Relaxed structures from a DFT study of N on P's site at the In core of the 30° Shockley partial in InP (F-43m)

They can include metastable forms and reference structures, such as a clean host or a free molecule. Learned potentials proposed many of the starting structures, and made any amorphous part.

The defect in the dipole's cell (In288NP287), relaxed in r2SCAN:
576
Lattice="22.3452 -20.4671 0.9988 21.172 20.4671 -0.9253 0 0 16.707" pbc="T T T"
P 13.006 9.791 -0.407
P 27.517 9.778 -0.257
In 15.432 10.644 -0.279
In 29.917 10.631 -0.348
P 15.457 13.209 -0.257
P 17.899 6.388 -0.227
P 25.15 6.373 -0.192
In 20.319 7.226 -0.19
In 27.556 7.223 -0.245
P 20.288 9.781 -0.21
In 22.702 10.627 -0.203
P 22.701 13.183 -0.168
In 25.107 14.032 -0.202
In 17.883 14.052 -0.179
In 25.228 3.817 -0.126
In 32.499 3.886 -0.082
P 17.946 16.611 -0.084
P 25.131 16.588 -0.121
In 20.373 17.473 -0.065
In 15.863 0.443 0.035
P 13.525 -0.479 0.139
In 13.55 -3.035 0.291
In 28.006 -2.981 0.255
P 30.527 -7.23 0.395
P 32.98 -3.746 0.391
In 11.178 -6.569 0.481
In 32.946 -6.323 0.49
P 11.228 -4.052 0.491
P 8.741 -7.291 0.615
In 6.347 -3.007 0.735
In 35.414 -2.861 0.816
P 6.394 -0.444 0.867
In 4.061 0.468 0.986
P 42.913 -0.433 1.092
P 35.498 -0.318 1.148
In 40.504 0.422 1.166
P 4.403 3.003 1.241
In 6.856 3.832 1.302
P 6.92 6.388 1.418
In 35.629 3.861 1.532
P 9.976 -0.637 1.63
P 35.929 6.413 1.553
In 9.358 7.205 1.615
P 11.894 2.923 1.716
N 33.538 3.269 1.696
In 31.159 7.298 1.712
P 31.133 9.84 1.734
In 11.795 10.673 1.664
In 14.306 3.827 1.844
P 14.246 6.384 1.763
P 28.771 6.391 1.832
In 16.671 7.231 1.849
P 16.654 9.789 1.816
In 26.317 10.624 1.842
In 28.824 3.829 1.908
P 21.532 6.375 1.906
In 23.945 7.22 1.898
P 23.908 9.777 1.883
In 19.076 10.633 1.875
P 19.093 13.191 1.906
P 26.307 13.181 1.873
In 21.507 14.045 1.928
P 19.195 2.977 1.956
P 26.43 2.967 1.967
In 21.612 3.82 1.976
P 21.564 16.603 2.014
In 23.976 17.467 1.991
P 24.162 -0.448 2.113
P 31.474 -0.354 2.054
In 12.246 0.411 2.142
In 19.359 0.427 2.134
In 26.554 0.412 2.087
In 21.91 -16.622 2.244
P 16.956 -0.425 2.184
P 19.499 -17.486 2.295
P 21.994 -14.064 2.332
In 24.411 -13.212 2.338
In 21.99 -6.398 2.338
P 21.928 -3.842 2.262
In 17.107 -2.979 2.297
In 24.342 -2.998 2.273
In 17.165 -13.219 2.394
P 17.187 -10.657 2.422
P 24.443 -10.652 2.369
In 19.596 -9.805 2.373
In 26.864 -9.802 2.416
P 19.578 -7.246 2.355
P 26.864 -7.241 2.385
In 14.755 -6.402 2.446
P 14.712 -3.845 2.406
P 29.265 -3.813 2.365
In 31.683 -2.88 2.41
In 29.287 -6.376 2.463
In 9.963 -3.103 2.474
P 31.727 -10.687 2.56
In 12.377 -9.815 2.568
P 12.359 -7.264 2.607
P 34.161 -7.219 2.601
In 33.64 1.121 2.556
In 7.536 -6.441 2.712
In 36.585 -6.364 2.815
P 7.56 -3.888 2.772
In 7.821 0.429 2.8
P 36.625 -3.799 2.903
In 39.072 -2.981 3.004
P 2.968 -0.44 3.088
In 0.579 0.435 3.136
P 39.242 -0.425 3.221
In 36.809 0.426 3.272
P 8.133 2.929 3.375
P 36.989 2.995 3.519
In 32.511 3.881 3.574
In 10.592 3.725 3.743
P 10.584 6.309 3.727
In 34.767 7.27 3.661
P 32.368 6.433 3.759
In 13.002 7.214 3.833
P 13.006 9.787 3.771
In 29.928 10.659 3.835
P 30.099 2.99 3.937
P 17.892 6.376 3.95
In 27.567 7.228 3.924
P 27.529 9.787 3.921
In 15.43 10.643 3.891
P 15.453 13.207 3.904
In 30.115 0.422 4.042
P 15.533 2.972 3.97
In 17.962 3.819 4.028
P 25.16 6.376 3.985
In 20.314 7.223 3.988
P 20.289 9.782 3.966
In 22.704 10.632 3.974
P 22.715 13.193 4.007
In 17.88 14.044 3.992
In 25.125 14.05 3.975
P 22.833 2.97 4.074
In 25.24 3.82 4.058
P 17.943 16.601 4.076
P 25.188 16.613 4.054
In 20.362 17.467 4.108
P 20.589 -0.437 4.213
P 27.735 -0.446 4.193
In 15.668 0.427 4.235
In 22.983 0.418 4.202
P 23.117 -17.475 4.324
In 25.539 -16.614 4.334
In 20.724 -2.99 4.347
In 18.233 -16.627 4.363
P 25.622 -14.058 4.429
In 20.777 -13.213 4.423
P 23.206 -7.245 4.433
In 18.378 -6.396 4.447
P 18.321 -3.841 4.379
P 25.569 -3.846 4.378
In 27.988 -2.988 4.417
P 13.226 -0.433 4.367
P 18.368 -14.066 4.467
In 28.047 -13.212 4.497
P 20.806 -10.652 4.458
P 28.087 -10.651 4.514
In 16 -9.803 4.523
In 23.22 -9.804 4.453
P 15.976 -7.249 4.516
In 25.626 -6.403 4.46
P 32.976 -3.739 4.549
In 13.478 -2.984 4.473
P 13.601 -10.655 4.622
In 30.515 -9.8 4.627
P 30.529 -7.228 4.569
In 11.116 -6.357 4.669
In 32.947 -6.318 4.659
P 11.06 -3.765 4.685
P 8.735 -7.255 4.795
In 6.433 -3.003 4.903
In 35.418 -2.924 5.011
P 6.73 -0.441 4.992
In 4.282 0.426 5.129
P 42.872 -0.44 5.259
In 40.484 0.436 5.301
P 35.651 -0.398 5.429
P 4.436 2.981 5.405
In 6.877 3.815 5.459
P 6.929 6.378 5.581
In 35.912 3.861 5.688
P 35.965 6.425 5.737
P 33.49 3.168 5.828
In 9.361 7.205 5.784
In 11.793 10.675 5.838
P 11.843 2.888 5.924
P 14.232 6.36 5.944
In 31.162 7.254 5.864
P 31.139 9.808 5.896
In 14.278 3.796 6.033
In 28.894 3.814 6.042
P 28.774 6.375 6.003
In 16.661 7.219 6.024
P 16.649 9.781 5.988
In 26.315 10.617 6.016
P 19.2 2.976 6.13
P 26.474 2.974 6.139
P 21.535 6.375 6.081
In 23.948 7.218 6.073
P 23.907 9.775 6.059
In 19.072 10.63 6.05
P 19.09 13.19 6.08
P 26.301 13.173 6.055
In 21.506 14.046 6.099
P 31.266 -0.444 6.164
In 21.615 3.82 6.151
P 21.566 16.606 6.181
In 23.977 17.478 6.151
P 16.974 -0.435 6.282
P 24.172 -0.441 6.311
In 19.37 0.426 6.273
In 26.568 0.42 6.282
P 19.469 -17.475 6.435
In 21.887 -16.62 6.408
P 21.931 -3.838 6.449
In 33.521 0.69 6.406
P 21.988 -14.062 6.503
In 24.402 -13.206 6.513
P 24.438 -10.649 6.544
P 19.582 -7.238 6.54
In 21.995 -6.394 6.519
P 14.712 -3.856 6.532
P 29.235 -3.839 6.535
In 17.105 -2.987 6.454
In 24.345 -2.993 6.453
In 17.188 -13.195 6.571
P 17.2 -10.639 6.609
In 19.607 -9.795 6.553
In 26.86 -9.807 6.594
P 26.855 -7.249 6.561
In 14.759 -6.412 6.602
In 29.278 -6.396 6.636
In 31.653 -2.94 6.57
In 12.106 0.403 6.562
P 31.727 -10.687 6.733
In 12.374 -9.823 6.699
P 12.36 -7.274 6.696
P 34.162 -7.218 6.774
In 7.53 -6.456 6.907
In 9.927 -3.102 6.915
In 36.598 -6.401 6.994
P 7.529 -3.908 6.995
P 36.659 -3.844 7.079
In 39.104 -3.011 7.182
P 2.986 -0.425 7.181
In 7.679 0.445 7.224
In 0.584 0.436 7.262
P 39.381 -0.466 7.409
In 36.994 0.361 7.503
P 8.086 2.965 7.576
P 9.932 -0.628 7.738
P 37.093 2.946 7.741
In 34.773 7.299 7.831
In 10.558 3.744 7.939
P 10.573 6.322 7.905
P 13.006 9.788 7.945
In 32.405 3.996 7.992
P 32.352 6.525 7.979
In 12.996 7.216 8.009
In 29.925 10.614 8.005
P 15.562 2.977 8.144
P 17.899 6.389 8.125
In 27.568 7.214 8.098
P 20.287 9.783 8.142
P 27.522 9.769 8.096
In 15.435 10.632 8.071
In 22.701 10.627 8.15
P 15.463 13.194 8.09
P 22.835 2.969 8.249
P 30.06 2.973 8.156
In 17.979 3.837 8.201
In 25.248 3.813 8.221
P 25.159 6.369 8.161
In 20.32 7.227 8.163
P 22.699 13.184 8.184
In 17.888 14.041 8.176
In 25.106 14.032 8.152
P 25.128 16.589 8.232
In 30.15 0.396 8.304
P 17.959 16.599 8.271
In 20.383 17.471 8.289
P 20.55 -0.428 8.397
P 27.76 -0.45 8.39
In 15.863 0.443 8.389
In 22.959 0.415 8.386
P 23.115 -17.474 8.482
In 25.543 -16.617 8.489
In 20.709 -2.981 8.524
P 13.524 -0.48 8.493
In 18.305 -16.631 8.561
P 18.386 -14.068 8.643
P 25.624 -14.06 8.593
In 20.792 -13.211 8.602
P 20.815 -10.651 8.636
In 23.227 -9.802 8.633
P 23.213 -7.245 8.611
In 18.368 -6.384 8.625
In 25.631 -6.401 8.638
P 18.301 -3.827 8.558
P 25.572 -3.846 8.557
In 13.55 -3.036 8.645
In 27.99 -2.994 8.598
In 28.054 -13.224 8.664
P 28.089 -10.658 8.689
In 15.991 -9.785 8.7
P 15.96 -7.229 8.697
P 30.531 -7.229 8.743
P 32.986 -3.733 8.717
P 13.581 -10.613 8.797
In 30.516 -9.804 8.803
In 11.178 -6.57 8.836
In 32.95 -6.318 8.833
P 11.227 -4.053 8.846
P 8.743 -7.304 8.969
In 6.345 -3.009 9.088
In 35.453 -2.976 9.172
P 6.389 -0.444 9.219
In 33.594 0.677 9.241
In 4.054 0.468 9.336
P 42.947 -0.437 9.448
In 40.548 0.426 9.517
P 35.825 -0.474 9.621
P 4.393 3.004 9.592
In 6.849 3.831 9.654
In 35.95 3.9 9.837
P 6.916 6.388 9.771
P 35.981 6.447 9.898
P 9.973 -0.637 9.982
In 9.356 7.203 9.968
In 11.793 10.668 10.015
P 11.893 2.922 10.069
P 33.57 3.103 10.076
P 14.245 6.383 10.116
In 31.153 7.288 10.093
P 31.136 9.833 10.1
In 14.305 3.826 10.197
In 28.844 3.826 10.226
P 28.771 6.385 10.19
In 16.671 7.228 10.202
In 23.949 7.219 10.249
P 16.654 9.786 10.172
P 23.91 9.776 10.235
In 19.076 10.63 10.23
In 26.32 10.619 10.193
P 26.307 13.177 10.225
P 19.202 2.98 10.31
P 26.447 2.968 10.326
In 21.621 3.822 10.33
P 21.534 6.377 10.259
P 19.093 13.188 10.265
In 21.507 14.043 10.282
In 23.975 17.467 10.347
P 31.502 -0.371 10.393
P 21.565 16.601 10.372
P 16.955 -0.423 10.538
P 24.181 -0.442 10.483
In 12.243 0.41 10.494
In 19.358 0.43 10.49
In 26.579 0.415 10.468
P 19.517 -17.481 10.637
In 21.926 -16.62 10.593
P 21.933 -3.835 10.618
In 24.347 -2.993 10.629
P 22 -14.06 10.683
In 17.21 -13.186 10.741
In 24.417 -13.209 10.69
P 24.447 -10.648 10.722
In 19.613 -9.79 10.725
P 19.586 -7.234 10.709
P 26.867 -7.239 10.737
In 21.998 -6.39 10.692
P 29.265 -3.817 10.708
In 17.107 -2.978 10.652
In 31.684 -2.903 10.741
P 17.205 -10.633 10.775
In 26.868 -9.801 10.768
In 14.755 -6.402 10.799
In 29.292 -6.381 10.81
P 14.712 -3.844 10.76
In 9.961 -3.103 10.827
P 31.725 -10.689 10.914
In 12.38 -9.819 10.921
P 34.161 -7.223 10.949
P 12.36 -7.268 10.962
In 7.538 -6.448 11.064
P 7.559 -3.893 11.124
In 36.6 -6.418 11.177
In 7.817 0.43 11.152
P 36.659 -3.86 11.266
In 39.096 -3.001 11.363
P 2.975 -0.44 11.446
In 0.588 0.438 11.501
P 39.345 -0.447 11.598
In 36.972 0.464 11.687
P 8.13 2.93 11.726
P 37.107 3.013 11.921
In 34.782 7.254 12.012
In 10.59 3.725 12.096
P 10.582 6.308 12.08
P 13.005 9.786 12.125
In 32.388 3.901 12.19
P 32.369 6.446 12.16
In 13 7.212 12.186
In 29.93 10.655 12.197
P 15.532 2.972 12.322
P 30.027 2.994 12.344
P 17.892 6.377 12.304
P 25.16 6.378 12.341
In 20.313 7.223 12.34
In 27.566 7.226 12.283
P 20.288 9.781 12.321
P 27.53 9.785 12.276
In 15.432 10.631 12.253
In 22.704 10.632 12.325
P 15.458 13.193 12.278
In 25.126 14.049 12.327
In 30.21 0.449 12.439
P 22.844 2.974 12.43
In 17.962 3.82 12.38
In 25.255 3.823 12.417
P 22.715 13.192 12.361
In 17.882 14.039 12.354
P 17.945 16.598 12.449
P 25.188 16.612 12.409
In 20.364 17.462 12.47
P 20.591 -0.434 12.567
P 27.82 -0.438 12.559
In 15.664 0.427 12.588
In 22.986 0.421 12.56
P 23.113 -17.471 12.688
In 18.34 -16.612 12.747
In 25.537 -16.614 12.691
P 18.323 -3.839 12.733
P 25.583 -3.836 12.733
In 20.726 -2.987 12.702
P 13.224 -0.433 12.72
P 18.391 -14.051 12.823
P 25.622 -14.056 12.784
In 20.799 -13.201 12.779
P 20.817 -10.642 12.813
In 23.231 -9.795 12.808
P 23.216 -7.236 12.787
In 18.379 -6.394 12.801
In 25.637 -6.394 12.814
In 13.477 -2.985 12.826
In 28.007 -2.989 12.771
In 28.047 -13.211 12.851
P 28.087 -10.649 12.869
In 16.001 -9.802 12.876
P 15.976 -7.249 12.87
P 30.528 -7.227 12.922
P 32.97 -3.748 12.897
P 13.603 -10.667 12.973
In 30.515 -9.801 12.982
In 11.115 -6.357 13.021
In 32.949 -6.333 13.012
P 11.059 -3.765 13.038
P 8.735 -7.258 13.151
In 6.433 -3.003 13.254
In 35.422 -3.001 13.344
P 6.732 -0.441 13.346
In 4.285 0.426 13.487
P 42.894 -0.445 13.631
P 35.733 -0.455 13.741
In 40.516 0.441 13.7
P 4.437 2.982 13.761
In 6.877 3.816 13.813
P 6.929 6.379 13.935
In 35.98 3.895 14.052
P 35.968 6.445 14.102
In 9.361 7.206 14.138
In 33.573 0.665 14.218
In 11.794 10.674 14.192
P 11.843 2.888 14.276
P 33.564 3.145 14.345
P 14.232 6.361 14.297
In 31.165 7.256 14.265
P 31.139 9.81 14.265
In 14.278 3.796 14.385
P 21.532 6.376 14.434
P 28.771 6.389 14.37
In 16.661 7.218 14.38
In 23.943 7.221 14.426
P 16.65 9.78 14.351
P 23.905 9.776 14.412
In 19.072 10.629 14.407
In 26.313 10.619 14.368
P 19.092 13.189 14.44
P 26.301 13.174 14.407
P 19.198 2.977 14.481
P 26.471 2.975 14.514
In 21.612 3.822 14.5
In 28.878 3.837 14.465
In 21.508 14.044 14.455
P 21.568 16.603 14.541
In 23.98 17.477 14.507
P 16.97 -0.435 14.634
P 31.382 -0.436 14.607
In 19.364 0.426 14.624
In 26.596 0.421 14.635
P 24.193 -0.437 14.658
P 19.486 -17.47 14.848
In 21.903 -16.614 14.788
P 21.938 -3.833 14.802
In 17.104 -2.988 14.807
In 24.353 -2.989 14.808
P 21.993 -14.056 14.865
In 17.2 -13.188 14.927
In 24.408 -13.201 14.871
P 24.443 -10.643 14.9
In 19.611 -9.791 14.907
In 26.865 -9.8 14.95
P 19.586 -7.234 14.894
P 26.863 -7.239 14.916
In 21.999 -6.39 14.873
P 14.711 -3.857 14.885
P 29.254 -3.823 14.893
In 12.106 0.404 14.916
P 17.202 -10.634 14.962
In 12.374 -9.825 15.048
P 12.36 -7.276 15.047
In 14.759 -6.412 14.955
In 29.287 -6.387 14.994
In 31.69 -2.98 14.958
P 31.727 -10.686 15.088
P 34.159 -7.218 15.133
In 7.528 -6.451 15.258
P 7.529 -3.904 15.347
In 9.928 -3.101 15.268
In 36.591 -6.391 15.355
P 36.635 -3.829 15.454
In 39.08 -2.999 15.538
P 2.993 -0.427 15.541
In 0.593 0.435 15.633
In 7.682 0.446 15.578
P 39.309 -0.444 15.761
In 36.93 0.443 15.914
P 8.089 2.966 15.929
P 9.934 -0.627 16.093
P 37.021 3.003 16.174
In 34.752 7.306 16.202
In 10.561 3.746 16.292
P 10.575 6.324 16.258
P 32.365 6.44 16.342
In 12.998 7.218 16.363
P 15.561 2.977 16.496
P 22.822 2.967 16.6
P 30.095 2.999 16.558
In 17.977 3.836 16.554
P 20.546 -0.431 16.743
P 27.799 -0.436 16.733
In 22.954 0.414 16.724
In 30.192 0.449 16.721
In 25.551 -16.616 16.849
P 23.126 -17.476 16.854
P 18.3 -3.83 16.91
P 25.584 -3.838 16.911
In 20.708 -2.983 16.876
In 18.264 -16.62 16.958
P 18.378 -14.062 17.005
P 25.626 -14.059 16.95
In 20.787 -13.209 16.961
In 28.055 -13.223 17.019
P 28.089 -10.658 17.044
P 20.812 -10.65 16.991
In 23.226 -9.8 16.988
P 23.215 -7.242 16.965
In 18.366 -6.387 16.979
In 25.634 -6.395 16.994
P 13.575 -10.611 17.149
In 15.987 -9.79 17.056
P 15.958 -7.233 17.051
In 30.515 -9.803 17.159
